Computed values

compound; space group; case; method; result
Mo4WRu3; I4/mmm, No. 139; fixed Ta4WRu3 cell; r²SCAN; "mean NN distance 2.641 Å; average Mo-site bond length (8 nearest neighbors) 2.751 Å"
In4Se5S; Cm; -1.2% uniaxial strain along [010]; HSE06+D3(BJ); "theoretical minimum direct energy gap 1.340 eV; ΔE vs. the undeformed cell 1.061 meV/atom; uniaxial tensile stress (negative in compression) -1.174 GPa"
Zr3S5Te; P3m1; +1.5% uniaxial strain along [11-20]; rVV10; minimum optical phonon frequency ω_min at the Γ point (imaginary modes negative) 21.52 cm-1
Y2PdGe; Amm2; -; r2SCAN-L; "density of states N(E) averaged over approximately E_F ± 0.2 eV 0.474 states/eV per atom; mean magnitude of the group velocity on the Fermi surface 3.552 10⁵ m/s"
MnPb; P213, No. 198; -; r²SCAN; volume per atom 22.4 A^3/atom
TiNbPd4; Cmmm, No. 65; -; SOGGA; density of states N(E) averaged over approximately E_F ± 0.4 eV 0.539 states/eV per atom
calcium disulfide (CaS2); Cmcm, No. 63; -; TM; heat of formation -1.39 eV atom⁻¹
Sr2CaSbBr2Cl; P4/mmm; -; GGA-PBEsol; theoretical minimum direct energy gap 1.314 eV